When an O–O defect pair (O_i–O_i) in Si (charge 0, Cs symmetry, atom: the other of the defect's two O, with 2 Si as neighbours) is calculated with r2SCAN, the Si–O–Si bond angle is 133 °.